Simulation summary

Compound, Space group, Method, Result
Cd5ZnSe3Te3, No. 156, hybrid DFT (HSE06), calculated energy band gap 1.11 eV
Ga3AlAs2Sb2, No. 156, DFT (r2SCAN), bulk modulus B 61 GPa
Sr3Sc2O5S, No. 123, r²SCAN+D3(BJ)-ATM, effective mass of electrons 0.66 m_0
ScGa2AlO6, No. 148, DFT-PBEsol, lowest optical phonon frequency at Γ (imaginary shown as negative) 140.8 1/cm; average ε∞ 4.122; long-wavelength index of refraction (isotropic average) 2.030; birefringence Δn (ne − no) -0.198